Calculated properties

| Compound | Space group | Theory | Result |
|---|---|---|---|
| SrSnN2 | I-42d | PBEsol+D3(BJ)-ATM | volume 16 Å³ per atom |
| AlLiSe4Si | I-4, No. 82 | r²SCAN+D3(BJ)+SOC | electron effective mass 0.78 electron masses |